formula  system  method  remark  result
free sheet of graphene  one impact of a neutral 50 eV Ar atom, incident along the normal, aimed at a point 0.1 Å from the middle of the widest gap between the top atoms, on a line that passes 1.32 Å from C at the top and 1.36 Å from C at the top, slab at 0 K  r2SCAN molecular dynamics  one trajectory, not a mean  greatest depth of the Ar (below the host's highest atom, negative above it) 0.19 Å; closest approach of the projectile to any C atom 1.71 Å; greatest recoil energy of any of the slab's C atoms 4.67 eV
bare (1̄11)-oriented monoclinic HfO₂ surface  one impact of a neutral 25 eV Ar atom, incidence angle 75° to the normal, impact parameters 1.67 Å (Hf, 0.9 Å below the top) and 1.94 Å (O, 0.4 Å below the top), 0 K  r2SCAN molecular dynamics  one trajectory, not a mean  greatest depth of the Ar (below the host's highest atom, negative above it) -1.05 Å; closest approach of the projectile to any Hf atom 2.10 Å; closest approach of the projectile to any O atom 2.19 Å